DFT results

With B2GP-PLYP-D3(BJ)//ωB97X-D3(BJ), we obtain for gaseous Cr(CO)4(SMe2) (name: tetracarbonyl(dimethyl sulfide)chromium) (remark: not checked against measurements; spin-contaminated) a vertical electron detachment energy of the anion of 1.21 eV. Calculations on gaseous Ge(NH2)(dmamp) (name: amido(1-dimethylamino-2-methyl-2-propoxo)germanium) with r2SCAN-D4//ωB97X-D3(BJ) (remark: not checked against measurements; the ion is at best metastable) yield an anion vertical detachment energy (after anion rearrangement) of 0.72 eV. Calculations on gaseous Co(CO)(NO)(thf) (name: carbonyl(nitrosyl)(tetrahydrofuran)cobalt) with PBE0-D3(BJ)//ωB97X-D3(BJ) (remark: not checked against measurements; not a one-electron transition, so may not be a spectrum's first strong band) yield an E(neutral) − E(anion) at the optimised anion geometry (weakly bound fragments) of 2.23 eV. With ωB97M-V//ωB97X-D3(BJ), we obtain for gaseous Te(NH2)(OtBu) (name: amido(tert-butoxo)tellurium) (remark: not checked against measurements; spin-contaminated) a vertical electron detachment energy of the anion of 2.29 eV.